First-principles data

Q: What does transition-state theory on ωB97M-V//r2SCAN+rVV10 give for the reaction O-[C8H11O2Si]* + Hf(NMe2)4 → O-Hf(NMe2)3* + [C8H11O2Si]NMe2 (Hf(NMe2)4 = tetrakis(dimethylamido)hafnium) at a full inhibitor layer of trimethoxy(phenyl)silane (bound by SiPh(OMe)3 + H* → SiC8H11O2* + CH4O; 2.1 per nm²) on a-SiO₂ (4.1 OH/nm²) (supercell area 1.45 nm², p_gas = 10 Pa) (remark: not checked against measurements; one patch of a glass that a learned potential made; the slab has a lower form; with estimated vibrations)?
A: The log10 of the rate constant from the adsorbed state in s⁻¹ at 250 °C is -1.0.